First-principles data

Within DFT (r2SCAN), NaAuIn3Pb (Pmma) is found to have an energy of formation of -0.19 eV/atom.

Ta3SbSe6 (P6322) was studied in r2SCAN+rVV10, with faces that a learned potential relaxed and DFT didn't, where its formation energy of a 5 nm particle, from slabs that a learned potential relaxed and DFT didn't equals -0.642 eV per atom.

MoZn4In7Sn4P16 (P-4) was studied in DFT (r2SCAN), where its largest atomic moment equals 0.52 μB, its magnetisation equals 0.00 T and its lead of parallel spins over the best other order equals -30 meV per magnetic atom.

Within r2SCAN+rVV10, W$_{3}$TeS$_{5}$ (001) (Cmc2$_{1}$) is found to have a surface energy of 0.20 J/m2.

Nb$_{4}$C$_{3}$Sb$_{2}$ (P$\bar{3}$m1) was studied in r2SCAN+rVV10, where its energy of formation equals -0.52 eV/atom.

La3In2Ga3O12 (Ia-3d) was studied in DFT (r2SCAN), where its net moment equals 0.00 μB/atom.

Within hybrid DFT (HSE06), PdZnLa$_{2}$O$_{6}$ (P2$_{1}$/c) is found to have a net moment of 0.00 μB/atom.

Within DFT (r2SCAN), MAX-phase GaNb$_{2}$C (10$\bar{1}$0) is found to have an adsorption energy of whole H2O in r2SCAN of -0.79 eV.

Within DFT (LDA), SnAcGe (111) (Cmcm) is found to have a surface energy of 0.65 J/m2.

An interstitial chlorine atom (Cl$_{i}$) in Al$_{3}$GaO$_{6}$ (Pna2$_{1}$) was studied in r2SCAN, against HSE06's band edges, where its defect's donor level, below the conduction-band bottom equals 2.87 eV, its defect's acceptor level, above the valence-band top equals 3.03 eV and its defect's deepest level, from the nearer band edge equals 2.87 eV.

Within r2SCAN+U, Mo$_{3}$Fe$_{2}$CuO$_{12}$ (P$\bar{1}$) is found to have a density of 3.74 g/cm³ and an energy above competing phases of 36 meV/atom.

Within hybrid DFT (HSE06), Ga$_{2}$Mn$_{3}$O$_{8}$ (C2/m) is found to have a theoretical band gap of 3.11 eV.

TlIO$_{7}$Se (P$\bar{1}$) was studied in r2SCAN+rVV10, where its energy of formation equals -0.59 eV/atom.

Within DFT (r2SCAN), Ti$_{36}$AlN$_{40}$ (P$\bar{4}$) is found to have an elongation of the equilibrium shape of 1, a flatness of the equilibrium shape of 1.1, a share of the equilibrium shape on its main form of face of 53 %, a mean surface energy of the equilibrium shape of 1.46 J/m², a formation energy of a 5 nm particle of -1.752 eV per atom and a sphericity of the equilibrium shape of 0.82.

Cs$_{12}$O$_{3}$Te$_{2}$ (R$\bar{3}$m) was studied in r2SCAN+rVV10, where its energy of formation equals -1.10 eV/atom.

Within hybrid DFT (HSE06), Sm$_{3}$La$_{5}$O$_{12}$ (P3m1) is found to have a volume of 15.7 Å³/atom.